Within r2SCAN on HSE06 geometries, a nearest-neighbor Va$_{\mathrm{Si}}$–Ge$_{\mathrm{Si}}$ pair in silicon (q = +1, S = 1/2, approximate Cs symmetry) (remark: sensitive to the k-mesh) is found to have a total spin population on the Ge atoms of 0.06 electrons and a total spin population on the Si atoms of 0.94 electrons.
The Si$_{\mathrm{i}}$ defect in zinc-blende Si$_{0.5}$Ge$_{0.5}$ (F$\bar{4}$3m, no. 216) (C1-like S = 1/2 center in charge state -1 in the ordered alloy) was studied in DD-PBE0 on HSE06 geometries (remark: the state is in doubt; probably depends on the cell's size), where its total spin population on the Ge atoms equals 0.47 electrons and its total spin population on the Si atoms equals 0.52 electrons.